Computed values

r2SCAN+rVV10//rev-vdW-DF2 gives SiH3CH3 adsorbed on Si-terminated PtSi(011) (axes b < a < c) precovered with 5.1 F per nm² (1.58 nm² cell) (remark: the same calculation in rev-vdW-DF2 missed its lab check on clean surfaces; it may split as it lands) an adsorption energy (negative if bound) of -0.48 eV.
r²SCAN predicts that brittle cleavage along a (111) sheet of Ru solutes occupying Co lattice sites in CoSi2 [Fm-3m] (fluorite-type structure, 2.05 Ru per nm² or 1 per 4 primitive cells of the plane, neutral cell, cut between atomic planes 1.53 Å apart, with Si outermost on both sides, with Ru in the crystal before cleaving) has a Bader charge of Ru of -1.73 e, a shortest Ru-Si distance of 2.399 Å and an expansion normal to the sheet of 0.06 Å.
r2SCAN ΔSCF gives Al on B's site next to C on B's site in h-BN [P63/mmc] (at the measured lattice, charge -1, atom: Al with 3 N at 1.81 to 1.87 Å and 1 B at 2.18 Å, part of the defect) (remark: such values missed their lab check, which had only other elements) a core-level Al 2p binding-energy shift (relative to Al on B's site at charge 0) of -2.08 eV, an initial-state part of the Al 2p shift (relative to Al on B's site at charge 0) of -1.68 eV and a final-state (screening) part of the Al 2p shift (relative to Al on B's site at charge 0) of -0.40 eV.
HSE06-D3(BJ)//r2SCAN+rVV10 predicts that the reaction O-Zr(NEtMe)3* + H2O → O-Zr(NEtMe)2(OH)* + HNEtMe (co-reactant's ligand exchange; following O-H* + Zr(NEtMe)4 → O-Zr(NEtMe)3* + HNEtMe; the grafted Zr is bonded to one O and one OH of the surface) on amorphous Ta2O5 with 4.7 OH per nm² (1.27 nm² cell) (remark: r2SCAN+rVV10 missed its lab check on barriers; a barrierless path may exist; a higher saddle may lie on the way; a lower path may exist; one patch of a glass that a learned potential made; other bonds change too; the saddle covers only a later part of the step; the saddle covers only part of the step) has a reverse barrier (from the adsorbed products) of 0.16 eV.
RPBE//rev-vdW-DF2 predicts that SiH(CH3)3(ads) → Si(CH3)3(ads) + H(ads) on Mo(110) at a N(CH3)2 precoverage of 4.5 nm⁻² (1.12 nm² cell) (remark: the layer rearranges into a higher form than its reference, and a lower one may exist) has an energy of the transition state relative to the gas-phase reactant of 2.97 eV.
r2SCAN+rVV10//rev-vdW-DF2 predicts that the reaction WCl6(g) + 3 H2(g) → W(s) + 6 HCl(g) (remark: this method missed its lab check, putting depositions too far uphill) has an electronic reaction energy of 1.15 eV, a reaction free energy with each gas at 1 bar (200 °C) of -0.43 eV, a reaction free energy with each gas at 1 bar (300 °C) of -0.75 eV and a reaction free energy with each gas at 1 bar (400 °C) of -1.07 eV.
HSE06//r2SCAN+rVV10 gives the initially bare amorphous Al2O3 surface after substitution of 2 Br for each of 2.7 O atoms per nm² (1.11 nm² cell) (remark: a rebuilt layer, which a real surface needn't reach; one patch of a glass that a learned potential made) a highest occupied level of the slab's upper half (relative to vacuum) of -7.79 eV and a lowest unoccupied level of the slab's upper half (relative to vacuum) of -3.28 eV.
RPBE on rescaled r2SCAN geometries gives interstitial Cl in Ti2N [P42/mnm] (another low site, Cl next to 6 Ti and 2 N, 1.77 Å from the nearest ideal Ti site) (remark: not checked against measurements; the lowest interstitial has a host atom off its site, which may take a high barrier to reach) a relative energy (above r2SCAN's most stable site, which has Cl next to 6 Ti, host N displaced off the lattice sites; without zero-point energy) of 0.12 eV.
LAK on r2SCAN geometries gives GaSb:Be (F-43m, N_Be = 5.5×10²⁰ cm⁻³, 3.12% of Ga sites) (periodic array of neutral dopants, at the undoped r2SCAN+rVV10 lattice, no spin-orbit coupling) (remark: not checked against measurements) a Fermi level below the valence band edge of 0.252 eV and a Fermi level below the conduction band edge of 1.039 eV.
transition-state theory with Eckart tunneling on ωB97M-V//ωB97X-D3(BJ) predicts that the protolytic elimination of CH4 from In(CH3)3 + CH3SH to form In(CH3S)(CH3)2 in the gas phase (remark: this method missed its lab check on rates) has a log10 of the rate constant in cm³ molecule⁻¹ s⁻¹ (100 °C, high-pressure limit) of -20.7, a log10 of the rate constant in cm³ molecule⁻¹ s⁻¹ (200 °C, high-pressure limit) of -19.5, a log10 of the rate constant in cm³ molecule⁻¹ s⁻¹ (300 °C, high-pressure limit) of -18.6 and a log10 of the rate constant in cm³ molecule⁻¹ s⁻¹ (400 °C, high-pressure limit) of -18.0.
r2SCAN on HSE06 geometries gives W on Hf's site next to a vacancy of Hf in monoclinic HfO2 [P21/c] (charge -1, spin 1/2, about C1 symmetry, nucleus: Hf with 7 O at 2.04 to 2.26 Å, 4.28 Å from the atom with the most spin) (remark: this charge is never the stable one) a net spin on the atom (in its Voronoi cell) of 0.001 electrons.
r2SCAN ΔSCF on r2SCAN+rVV10 geometries predicts that a surface Ga atom (bonded to 4 N, and to Al of the adsorbate; 1.2 Å below the adsorbate-free surface's top heavy atom) beside intact adsorbed AlCl3 on clean GaN(10-10) slab (coverage 1.01 per nm²) (remark: its lab check passed, but had no case like this; its calibration, in a metal, may not carry over; at best metastable, as a reacted form is lower) has a core-level Ga 2p3/2 binding energy (from the vacuum level of the adsorbate-free surface, calibrated to one measured line) of 1121.78 eV.
PW6B95-D3(BJ)//ωB97X-D3(BJ) gives the gas-phase oxidative addition Ru(cod)(CO)2 + H2O → RuH(cod)(OH)(CO)2 (cod: 1,5-cyclooctadiene) (remark: the same calculation in ωB97M-V missed its lab check on transition metals' reaction enthalpies) a reaction enthalpy at 298 K of -16.9 kJ/mol.
rev-vdW-DF2 gives the bond-breaking step that turns adsorbed CH3OH into adsorbed CH3O plus hydrogen adatom on Hf/N-terminated HfN(100) a O-H distance in the transition state (breaking bond) of 1.25 Å, a magnitude of the transition state's imaginary frequency (rigid slab) of 1114 cm-1, a net Bader charge on the adsorbate in the transition state of -0.20 e and a zero-point correction to the forward barrier of -0.15 eV.
r2SCAN molecular dynamics predicts that one impact of a neutral 25 eV Ar atom on partially Cl-exchanged H–Si(100)-(2×1), one H per dimer atom before 6.8 exchanges of H for Cl per nm² (incident along the normal, on a line that passes 1.95 Å from Cl 1.9 Å above the top and 1.23 Å from Si 2.5 Å below the top, slab at 0 K, depths below the host's highest atom, negative above it) (remark: one trajectory, not a mean) has a kinetic energy of the slab (at 670.3 fs) of 4.88 eV.
HSE06-D3(BJ)//r2SCAN+rVV10 gives the reaction Hf(hfac)4* → Hf vacancy + Hf(hfac)4(g) at a top Hf atom (originally bonded to 6 F) on (-111) facet of HfF4 (1.78 nm² cell) (remark: not checked against measurements; a state may be metastable) a desorption energy of the etch product of 1.10 eV.